Computed values

At the r²SCAN+U level, CoFe$_3$Cr$_2$P$_6$O$_{24}$ (R3, rhombohedral) shows an effective density of states at the valence band edge at 300 K of 7e+20 cm^-3, a VB1–VB2 splitting in the spin channel of the VBM of 0.00 eV and an energy offset to the valence-band maximum of the other spin channel of 0.02 eV.

According to r²SCAN+U, RuNiAgF$_6$ (P$\bar{3}$1c, trigonal) has an effective density of states at the valence band edge at 300 K of 9e+20 cm^-3, a VB1–VB2 splitting in the spin channel of the VBM of 0.00 eV and an energy offset to the valence-band maximum of the other spin channel of 0.30 eV.

At the r²SCAN+U level, Sr2MnPdO6 (R-3) shows an effective density of states at the valence band edge at 300 K of 3.5e+20 cm^-3, a VB1–VB2 splitting in the spin channel of the VBM of 0.06 eV and an energy offset to the valence-band maximum of the other spin channel of 0.04 eV.

At the r²SCAN+rVV10 level, Sn$_2$PuInBr$_8$ (P2/m, monoclinic) shows an effective density of states at the valence band edge at 300 K of 9.8e+18 cm^-3, a VB1–VB2 splitting in the spin channel of the VBM of 0.15 eV and an energy offset to the valence-band maximum of the other spin channel of 0.10 eV.

According to r²SCAN+rVV10, C$_{38}$H$_{24}$Co$_2$N$_6$O$_{10}$ (P$\bar{1}$, triclinic) has an effective density of states at the valence band edge at 300 K of 1.2e+21 cm^-3, a VB1–VB2 splitting in the spin channel of the VBM of 0.02 eV and an energy offset to the valence-band maximum of the other spin channel of 0.15 eV.

According to r²SCAN+U, MnRbHP$_3$O$_{10}$ (C2, monoclinic) has an effective density of states at the valence band edge at 300 K of 1e+20 cm^-3, a VB1–VB2 splitting in the spin channel of the VBM of 0.20 eV and an energy offset to the valence-band maximum of the other spin channel of 1.01 eV.

According to DFT (r2SCAN), IrPb$_2$F$_8$ (C2/m, monoclinic) has an effective density of states at the valence band edge at 300 K of 5.1e+20 cm^-3, a VB1–VB2 splitting in the spin channel of the VBM of 0.05 eV and an energy offset to the valence-band maximum of the other spin channel of 0.30 eV.

According to DFT (r2SCAN), Ti$_2$BaF$_{11}$ (Ima2, orthorhombic) has an effective density of states at the valence band edge at 300 K of 6.7e+20 cm^-3, a VB1–VB2 splitting in the spin channel of the VBM of 0.00 eV and an energy offset to the valence-band maximum of the other spin channel of 0.01 eV.